DFT results

Task: estimate the MACE-MPA-0 (machine-learned potential) result for the (010) IrCo5 surface (No. 65) (10.5 Å thick film).
Answer: specific surface energy 2.69 J m⁻²